DFT results

Q: What does DFT-r2SCAN give for Ru migration along the Σ9 (221)[1-10] symmetrical tilt grain boundary in fcc Rh (remark: this method missed its lab check; not relaxed in its magnetic state)?
A: The activation energy in the easiest direction minus the bulk's is -1.47 eV and the activation energy in the easiest direction minus the bulk's, plus the segregation energy is -1.52 eV.